Relaxed structures from a DFT study of Ti on Ir's site at the 1/2⟨110⟩ 60° dislocation in Ir (Fm-3m)

They can include metastable forms and reference structures, such as a clean host or a free molecule. Learned potentials proposed many of the starting structures, and made any amorphous part.

The defect in the dipole's cell (Ir629Ti), relaxed in PBEsol with the first 426 atoms held:
630
Lattice="41.2196 0 -0.6772 1.2199 26.5685 0.7014 0 0 8.1259" pbc="T T T"
Ir 24.336 1.26 -0.314
Ir 26.027 3.374 -0.24
Ir 32.51 5.323 -0.163
Ir 27.737 5.492 -0.171
Ir 22.82 5.698 -0.175
Ir 37.247 5.254 -0.142
Ir 34.148 7.5 -0.118
Ir 38.822 7.468 -0.115
Ir 29.502 7.641 -0.119
Ir 24.94 7.872 -0.109
Ir 20.484 8.04 -0.073
Ir 35.735 9.694 -0.085
Ir 40.367 9.702 -0.11
Ir 31.114 9.81 -0.072
Ir 26.536 10.019 -0.053
Ir 16.011 7.983 0.024
Ir 21.998 10.23 -0.01
Ir 28.119 12.183 -0.007
Ir 23.564 12.403 0.025
Ir 17.475 10.246 0.074
Ir 19.005 12.484 0.07
Ir 25.146 14.57 0.064
Ir 15.953 14.682 0.139
Ir 20.551 14.695 0.09
Ir 26.728 16.74 0.107
Ir 22.118 16.889 0.12
Ir 12.946 10.178 0.213
Ir 14.444 12.432 0.158
Ir 11.351 14.57 0.23
Ir 23.715 19.074 0.159
Ir 25.382 21.24 0.206
Ir 11.497 7.925 0.259
Ir 9.859 12.287 0.304
Ir 27.056 23.379 0.269
Ir 23.893 25.694 0.313
Ir 8.376 9.992 0.387
Ir 5.27 12.09 0.448
Ir 6.76 14.384 0.36
Ir 2.274 7.549 0.544
Ir 6.922 7.704 0.468
Ir 3.773 9.811 0.503
Ir 3.997 3.19 0.607
Ir 0.762 5.301 0.563
Ir 5.506 5.436 0.586
Ir 7.292 1.122 0.678
Ir 8.803 3.365 0.669
Ir 10.305 5.602 0.677
Ir 12.145 1.304 0.775
Ir 17.028 1.386 0.948
Ir 13.699 3.519 0.879
Ir 21.9 1.357 1.022
Ir 18.641 3.585 1.041
Ir 26.766 1.15 1.052
Ir 28.447 3.265 1.122
Ir 23.597 3.489 1.104
Ir 15.245 5.711 1.092
Ir 34.88 5.274 1.2
Ir 39.614 5.263 1.228
Ir 30.131 5.398 1.186
Ir 25.317 5.599 1.183
Ir 20.22 5.746 1.175
Ir 36.484 7.469 1.239
Ir 41.159 7.496 1.235
Ir 31.819 7.558 1.235
Ir 27.206 7.746 1.238
Ir 18.258 8.008 1.315
Ir 22.705 7.995 1.259
Ir 33.421 9.737 1.276
Ir 38.051 9.682 1.26
Ir 28.818 9.905 1.289
Ir 24.265 10.141 1.319
Ir 30.401 12.073 1.334
Ir 19.733 10.259 1.379
Ir 25.842 12.299 1.363
Ir 21.284 12.469 1.398
Ir 27.432 14.466 1.405
Ir 22.851 14.649 1.43
Ir 6.988 25.452 1.382
Ir 13.752 7.978 1.495
Ir 15.216 10.219 1.49
Ir 16.726 12.467 1.462
Ir 13.652 14.636 1.533
Ir 18.251 14.704 1.465
Ir 24.428 16.827 1.468
Ir 15.171 16.891 1.512
Ir 19.802 16.921 1.481
Ir 12.038 19.034 1.535
Ir 26.037 19 1.513
Ir 16.707 19.131 1.51
Ir 21.382 19.122 1.511
Ir 8.789 21.141 1.481
Ir 13.537 21.285 1.504
Ir 18.272 21.353 1.531
Ir 10.291 23.387 1.456
Ir 15.081 23.522 1.514
Ir 11.82 25.629 1.454
Ir 12.154 12.372 1.579
Ir 9.054 14.484 1.645
Ir 10.546 16.768 1.584
Ir 7.398 18.868 1.626
Ir 23.007 21.306 1.554
Ir 24.653 23.467 1.613
Ir 19.867 23.557 1.579
Ir 16.652 25.742 1.564
Ir 21.483 25.749 1.647
Ir 9.222 7.81 1.74
Ir 10.664 10.097 1.656
Ir 7.565 12.187 1.735
Ir 26.309 25.604 1.682
Ir 6.079 9.893 1.807
Ir 1.602 3.119 1.934
Ir 3.131 5.362 1.928
Ir 4.603 7.618 1.871
Ir 1.461 9.747 1.895
Ir 2.972 12.011 1.86
Ir 4.875 1.031 1.997
Ir 6.399 3.274 1.99
Ir 7.892 5.521 1.958
Ir 9.719 1.218 2.072
Ir 11.224 3.461 2.081
Ir 14.583 1.353 2.225
Ir 19.468 1.397 2.347
Ir 16.165 3.555 2.34
Ir 12.782 5.647 2.277
Ir 24.336 1.26 2.395
Ir 21.138 3.581 2.435
Ir 26.027 3.374 2.469
Ir 32.51 5.323 2.546
Ir 27.737 5.492 2.538
Ir 17.706 5.741 2.507
Ir 22.82 5.698 2.534
Ir 37.247 5.254 2.567
Ir 34.148 7.5 2.59
Ir 38.822 7.468 2.594
Ir 29.502 7.641 2.589
Ir 24.94 7.872 2.6
Ir 20.484 8.04 2.636
Ir 35.735 9.694 2.624
Ir 40.367 9.702 2.598
Ir 31.114 9.81 2.636
Ir 16.011 7.983 2.732
Ir 26.536 10.019 2.656
Ir 21.998 10.23 2.698
Ir 28.119 12.183 2.702
Ir 23.564 12.403 2.733
Ir 17.475 10.246 2.783
Ir 19.005 12.484 2.778
Ir 25.146 14.57 2.772
Ir 15.953 14.682 2.848
Ir 20.551 14.695 2.799
Ir 26.728 16.74 2.816
Ir 17.486 16.921 2.847
Ir 22.118 16.889 2.828
Ir 11.166 21.22 2.848
Ir 7.888 23.301 2.78
Ir 12.688 23.464 2.837
Ir 9.407 25.544 2.772
Ir 12.946 10.178 2.922
Ir 14.444 12.432 2.867
Ir 11.351 14.57 2.938
Ir 12.857 16.839 2.896
Ir 9.711 18.96 2.923
Ir 14.371 19.093 2.871
Ir 19.045 19.142 2.863
Ir 23.715 19.074 2.867
Ir 25.382 21.24 2.915
Ir 15.905 21.333 2.87
Ir 20.639 21.343 2.898
Ir 17.475 23.554 2.904
Ir 14.233 25.7 2.857
Ir 11.497 7.925 2.968
Ir 9.859 12.287 3.013
Ir 8.244 16.68 2.993
Ir 27.056 23.379 2.977
Ir 22.258 23.529 2.953
Ir 23.893 25.694 3.022
Ir 19.07 25.762 2.969
Ir 8.376 9.992 3.096
Ir 6.76 14.384 3.069
Ir 6.922 7.704 3.177
Ir 3.773 9.811 3.212
Ir 5.27 12.09 3.156
Ir 3.997 3.19 3.316
Ir 0.762 5.301 3.272
Ir 5.506 5.436 3.295
Ir 2.274 7.549 3.253
Ir 7.292 1.122 3.386
Ir 8.803 3.365 3.377
Ir 10.305 5.602 3.386
Ir 12.145 1.304 3.484
Ir 13.699 3.519 3.587
Ir 17.028 1.386 3.657
Ir 21.9 1.357 3.731
Ir 18.641 3.585 3.749
Ir 26.766 1.15 3.761
Ir 28.447 3.265 3.831
Ir 23.597 3.489 3.813
Ir 15.245 5.711 3.801
Ir 34.88 5.274 3.908
Ir 39.614 5.263 3.937
Ir 30.131 5.398 3.894
Ir 25.317 5.599 3.892
Ir 20.22 5.746 3.883
Ir 36.484 7.469 3.947
Ir 41.159 7.496 3.944
Ir 31.819 7.558 3.943
Ir 27.206 7.746 3.947
Ir 18.258 8.008 4.023
Ir 22.705 7.995 3.968
Ir 33.421 9.737 3.985
Ir 38.051 9.682 3.968
Ir 28.818 9.905 3.998
Ir 24.265 10.141 4.028
Ir 30.401 12.073 4.043
Ir 19.733 10.259 4.088
Ir 25.842 12.299 4.071
Ir 21.284 12.469 4.106
Ir 27.432 14.466 4.114
Ir 22.851 14.649 4.139
Ir 6.988 25.452 4.091
Ir 13.752 7.978 4.203
Ir 15.216 10.219 4.199
Ir 16.726 12.467 4.17
Ir 13.652 14.636 4.241
Ir 18.251 14.704 4.174
Ir 24.428 16.827 4.177
Ir 15.171 16.891 4.221
Ir 19.802 16.921 4.19
Ir 12.038 19.034 4.244
Ir 26.037 19 4.222
Ir 16.707 19.132 4.218
Ir 21.382 19.122 4.219
Ir 8.789 21.141 4.19
Ir 13.537 21.285 4.213
Ir 18.272 21.353 4.239
Ir 10.291 23.387 4.164
Ir 15.081 23.522 4.222
Ir 11.82 25.629 4.163
Ir 12.154 12.372 4.288
Ir 10.546 16.768 4.292
Ir 7.398 18.868 4.335
Ir 23.007 21.306 4.263
Ir 24.653 23.467 4.322
Ir 19.867 23.557 4.287
Ir 16.652 25.742 4.273
Ir 9.222 7.81 4.449
Ir 10.664 10.097 4.365
Ir 7.565 12.187 4.444
Ir 9.054 14.484 4.353
Ir 26.309 25.604 4.39
Ir 21.483 25.749 4.355
Ir 6.079 9.893 4.516
Ir 1.602 3.119 4.642
Ir 3.131 5.362 4.637
Ir 4.603 7.618 4.579
Ir 1.461 9.747 4.604
Ir 2.972 12.011 4.569
Ir 4.875 1.031 4.705
Ir 6.399 3.274 4.699
Ir 7.892 5.521 4.667
Ir 9.719 1.218 4.78
Ir 11.224 3.461 4.79
Ir 14.583 1.353 4.933
Ir 16.165 3.555 5.048
Ir 12.782 5.647 4.985
Ir 24.336 1.26 5.103
Ir 19.468 1.397 5.056
Ir 21.138 3.581 5.144
Ir 26.027 3.374 5.178
Ir 27.737 5.492 5.246
Ir 17.706 5.741 5.216
Ir 22.82 5.698 5.243
Ir 32.51 5.323 5.254
Ir 37.247 5.254 5.275
Ir 34.148 7.5 5.299
Ir 38.822 7.468 5.302
Ir 29.502 7.641 5.298
Ir 24.94 7.872 5.308
Ir 20.484 8.04 5.344
Ir 35.735 9.694 5.333
Ir 40.367 9.702 5.307
Ir 31.114 9.81 5.345
Ir 16.011 7.983 5.441
Ir 26.536 10.019 5.365
Ir 21.998 10.23 5.407
Ir 28.119 12.183 5.411
Ir 23.564 12.403 5.442
Ir 17.475 10.246 5.492
Ir 19.005 12.484 5.487
Ir 25.146 14.57 5.481
Ir 20.551 14.695 5.508
Ir 26.728 16.74 5.525
Ir 22.118 16.889 5.537
Ir 7.888 23.301 5.489
Ir 12.688 23.464 5.546
Ir 9.407 25.544 5.481
Ir 12.946 10.178 5.63
Ir 14.444 12.432 5.576
Ir 11.351 14.57 5.647
Ir 15.953 14.682 5.556
Ir 12.857 16.839 5.605
Ir 17.486 16.921 5.556
Ir 9.711 18.96 5.631
Ir 14.371 19.093 5.58
Ir 19.045 19.142 5.572
Ir 23.715 19.074 5.576
Ir 11.166 21.22 5.557
Ir 25.382 21.24 5.623
Ir 15.905 21.333 5.579
Ir 20.639 21.343 5.607
Ir 17.475 23.554 5.613
Ir 14.233 25.7 5.565
Ir 11.497 7.925 5.676
Ir 9.859 12.287 5.722
Ir 8.244 16.68 5.702
Ir 27.056 23.379 5.686
Ir 22.258 23.529 5.662
Ir 23.893 25.694 5.73
Ir 19.07 25.762 5.678
Ir 8.376 9.992 5.804
Ir 6.76 14.384 5.778
Ir 6.922 7.704 5.885
Ir 3.773 9.811 5.921
Ir 5.27 12.09 5.865
Ir 3.997 3.19 6.024
Ir 0.762 5.301 5.981
Ir 5.506 5.436 6.003
Ir 2.274 7.549 5.961
Ir 7.292 1.122 6.095
Ir 8.803 3.365 6.086
Ir 10.305 5.602 6.094
Ir 12.145 1.304 6.192
Ir 13.699 3.519 6.296
Ir 17.028 1.386 6.366
Ir 21.9 1.357 6.439
Ir 26.766 1.15 6.47
Ir 28.447 3.265 6.539
Ir 23.597 3.489 6.521
Ir 18.641 3.585 6.458
Ir 15.245 5.711 6.509
Ir 34.88 5.274 6.617
Ir 39.614 5.263 6.645
Ir 30.131 5.398 6.603
Ir 25.317 5.599 6.6
Ir 20.22 5.746 6.592
Ir 36.484 7.469 6.656
Ir 41.159 7.496 6.652
Ir 31.819 7.558 6.652
Ir 27.206 7.746 6.655
Ir 18.258 8.008 6.732
Ir 22.705 7.995 6.677
Ir 33.421 9.737 6.694
Ir 38.051 9.682 6.677
Ir 28.818 9.905 6.707
Ir 24.265 10.141 6.737
Ir 19.733 10.259 6.796
Ir 30.401 12.073 6.752
Ir 25.842 12.299 6.78
Ir 21.284 12.469 6.815
Ir 27.432 14.466 6.823
Ir 22.851 14.649 6.848
Ir 6.988 25.452 6.799
Ir 13.752 7.978 6.912
Ir 15.216 10.219 6.908
Ir 16.726 12.467 6.879
Ir 18.251 14.704 6.882
Ir 24.428 16.827 6.886
Ir 15.171 16.891 6.929
Ir 19.802 16.921 6.899
Ir 26.037 19 6.931
Ir 16.707 19.132 6.927
Ir 21.382 19.122 6.928
Ir 8.789 21.141 6.899
Ir 13.537 21.285 6.922
Ir 18.272 21.353 6.948
Ir 10.291 23.387 6.873
Ir 15.081 23.522 6.931
Ir 11.82 25.629 6.871
Ir 12.154 12.372 6.997
Ir 13.652 14.636 6.95
Ir 10.546 16.768 7.001
Ir 7.398 18.868 7.043
Ir 12.038 19.034 6.952
Ir 23.007 21.306 6.971
Ir 24.653 23.467 7.03
Ir 19.867 23.557 6.996
Ir 16.652 25.742 6.982
Ir 10.664 10.097 7.074
Ir 9.054 14.484 7.062
Ir 26.309 25.604 7.099
Ir 21.483 25.749 7.064
Ir 9.222 7.81 7.158
Ir 6.079 9.893 7.224
Ir 7.565 12.187 7.153
Ir 3.131 5.362 7.346
Ir 4.603 7.618 7.288
Ir 1.461 9.747 7.313
Ir 2.972 12.011 7.277
Ir 4.875 1.031 7.414
Ir 1.602 3.119 7.351
Ir 6.399 3.274 7.407
Ir 7.892 5.521 7.376
Ir 9.719 1.218 7.489
Ir 11.224 3.461 7.498
Ir 14.583 1.353 7.642
Ir 12.782 5.647 7.694
Ir 19.468 1.397 7.765
Ir 16.165 3.555 7.757
Ir 21.138 3.581 7.852
Ir 17.706 5.741 7.925
Ir 7.888 23.301 8.198
Ir 9.407 25.544 8.19
Ir 12.857 16.839 8.313
Ir 17.486 16.921 8.265
Ir 9.711 18.96 8.34
Ir 14.371 19.093 8.289
Ir 19.045 19.142 8.28
Ir 11.166 21.22 8.266
Ir 15.905 21.333 8.287
Ir 20.639 21.343 8.316
Ir 12.688 23.464 8.254
Ir 17.475 23.554 8.321
Ir 14.233 25.7 8.274
Ir 8.244 16.68 8.411
Ir 22.258 23.529 8.371
Ir 19.07 25.762 8.387
Ir 34.021 0.874 -0.263
Ir 29.191 1.04 -0.293
Ir 38.846 0.854 -0.188
Ir 35.644 3.056 -0.193
Ir 30.856 3.169 -0.223
Ir 40.43 3.07 -0.131
Ir 37.292 11.901 -0.064
Ir 38.824 14.135 -0.058
Ir 40.335 16.384 -0.074
Ir 41.802 18.625 -0.051
Ir 32.693 11.984 -0.032
Ir 34.264 14.154 0.002
Ir 29.709 14.351 0.037
Ir 35.823 16.346 0.025
Ir 31.288 16.51 0.081
Ir 37.29 18.608 0.113
Ir 32.863 18.652 0.141
Ir 28.341 18.902 0.157
Ir 35.242 20.86 0.21
Ir 30.171 21.05 0.206
Ir 40.248 20.88 0.273
Ir 36.843 22.999 0.331
Ir 31.905 23.157 0.281
Ir 28.731 25.498 0.338
Ir 3.664 16.476 0.443
Ir 38.464 25.211 0.425
Ir 33.604 25.272 0.365
Ir 2.171 14.212 0.516
Ir 41.779 23.064 0.469
Ir 2.465 0.951 0.604
Ir 0.67 11.953 0.553
Ir 36.434 0.846 1.119
Ir 31.608 0.942 1.074
Ir 33.254 3.093 1.147
Ir 38.035 3.049 1.188
Ir 34.992 11.923 1.309
Ir 39.59 11.915 1.266
Ir 36.544 14.121 1.333
Ir 41.104 14.162 1.254
Ir 38.087 16.34 1.334
Ir 3.982 20.988 1.338
Ir 2.134 25.278 1.274
Ir 31.985 14.238 1.375
Ir 33.556 16.403 1.413
Ir 39.537 18.624 1.398
Ir 5.486 23.212 1.389
Ir 29.014 16.632 1.451
Ir 35.079 18.569 1.482
Ir 30.619 18.788 1.506
Ir 37.797 20.85 1.546
Ir 32.581 20.934 1.575
Ir 27.768 21.152 1.565
Ir 29.47 23.277 1.63
Ir 5.95 16.578 1.711
Ir 34.347 23.031 1.658
Ir 39.309 23.033 1.722
Ir 31.161 25.386 1.701
Ir 4.466 14.286 1.793
Ir 36.019 25.23 1.758
Ir 40.91 25.236 1.847
Ir 0.049 0.887 1.906
Ir 1.385 16.414 1.886
Ir 2.84 18.655 1.851
Ir 34.022 0.864 2.449
Ir 29.19 1.04 2.416
Ir 1.521 20.94 2.442
Ir 38.848 0.853 2.519
Ir 35.643 3.057 2.515
Ir 30.854 3.167 2.486
Ir 40.429 3.069 2.578
Ir 37.292 11.901 2.644
Ir 40.341 16.388 2.633
Ir 32.692 11.983 2.676
Ir 38.825 14.137 2.654
Ir 34.264 14.156 2.711
Ir 29.709 14.351 2.745
Ir 35.825 16.35 2.735
Ir 41.803 18.633 2.656
Ir 3.056 23.124 2.665
Ir 4.563 25.36 2.692
Ir 31.288 16.51 2.79
Ir 37.3 18.603 2.809
Ir 6.395 21.055 2.807
Ir 32.86 18.651 2.851
Ir 28.339 18.901 2.866
Ir 35.239 20.862 2.926
Ir 30.163 21.051 2.92
Ir 40.242 20.884 2.97
Ir 36.832 23.002 3.046
Ir 31.895 23.161 2.992
Ir 28.732 25.499 3.047
Ir 5.107 18.753 3.08
Ir 38.461 25.209 3.133
Ir 33.592 25.273 3.073
Ir 2.172 14.212 3.224
Ir 3.665 16.475 3.152
Ir 41.786 23.068 3.178
Ir 2.464 0.951 3.312
Ir 0.67 11.956 3.262
Ir 36.434 0.845 3.831
Ir 31.608 0.94 3.785
Ir 38.035 3.048 3.896
Ir 33.253 3.094 3.851
Ir 34.992 11.924 4.017
Ir 39.589 11.917 3.973
Ir 36.545 14.122 4.043
Ir 41.103 14.163 3.963
Ir 38.087 16.351 4.038
Ir 3.966 20.988 4.042
Ir 2.135 25.279 3.981
Ir 31.986 14.238 4.083
Ir 33.556 16.401 4.123
Ir 39.538 18.633 4.119
Ir 5.484 23.211 4.097
Ir 29.014 16.632 4.16
Ir 35.081 18.569 4.185
Ir 30.619 18.788 4.218
Ir 32.583 20.932 4.265
Ir 37.799 20.863 4.332
Ir 27.768 21.152 4.272
Ir 29.469 23.276 4.34
Ir 5.95 16.577 4.419
Ir 34.342 23.033 4.36
Ir 36.014 25.231 4.445
Ir 31.161 25.385 4.413
Ir 4.466 14.287 4.503
Ir 39.316 23.041 4.451
Ir 0.049 0.888 4.612
Ir 1.385 16.413 4.594
Ir 2.841 18.65 4.56
Ir 40.91 25.241 4.559
Ir 29.191 1.04 5.125
Ir 1.523 20.939 5.14
Ir 34.021 0.872 5.16
Ir 38.847 0.853 5.227
Ir 35.643 3.056 5.224
Ir 30.856 3.168 5.194
Ir 40.43 3.07 5.287
Ir 40.338 16.385 5.34
Ir 37.292 11.902 5.354
Ir 32.692 11.983 5.384
Ir 38.824 14.136 5.364
Ir 34.263 14.154 5.421
Ir 35.823 16.35 5.447
Ir 41.802 18.635 5.366
Ir 3.055 23.123 5.376
Ir 4.563 25.359 5.402
Ir 29.71 14.351 5.453
Ir 31.288 16.511 5.498
Ir 37.295 18.592 5.505
Ir 6.394 21.055 5.514
Ir 32.864 18.654 5.56
Ir 28.34 18.902 5.575
Ir 35.227 20.87 5.632
Ir 30.169 21.049 5.633
Ir 40.245 20.888 5.671
Ir 31.9 23.155 5.704
Ir 5.106 18.753 5.789
Ir 36.854 23.001 5.768
Ir 38.465 25.21 5.844
Ir 33.601 25.272 5.782
Ir 28.732 25.498 5.756
Ir 2.17 14.212 5.933
Ir 3.664 16.476 5.862
Ir 41.775 23.072 5.886
Ir 2.466 0.951 6.021
Ir 0.67 11.952 5.97
Ir 36.433 0.842 6.537
Ir 31.611 0.938 6.493
Ir 38.035 3.048 6.605
Ir 33.252 3.097 6.561
Ir 34.992 11.925 6.726
Ir 39.59 11.915 6.683
Ir 41.103 14.161 6.671
Ir 2.137 25.279 6.688
Ir 36.546 14.127 6.75
Ir 31.985 14.239 6.792
Ir 33.556 16.403 6.831
Ir 38.085 16.371 6.752
Ir 39.542 18.662 6.827
Ir 3.973 20.986 6.755
Ir 5.482 23.21 6.807
Ir 29.015 16.632 6.869
Ir 35.089 18.568 6.894
Ir 30.619 18.785 6.924
Ti 37.758 20.824 6.995
Ir 32.668 20.942 6.984
Ir 27.768 21.151 6.982
Ir 29.47 23.274 7.048
Ir 5.95 16.577 7.128
Ir 34.373 23.038 7.073
Ir 39.29 23.011 7.144
Ir 31.16 25.386 7.12
Ir 4.465 14.286 7.211
Ir 36.034 25.215 7.164
Ir 0.046 0.885 7.322
Ir 1.383 16.412 7.303
Ir 2.838 18.653 7.27
Ir 40.939 25.257 7.272
Ir 1.47 20.933 7.843
Ir 3.04 23.113 8.081
Ir 4.557 25.356 8.11
Ir 6.396 21.056 8.222
Ir 5.106 18.754 8.497
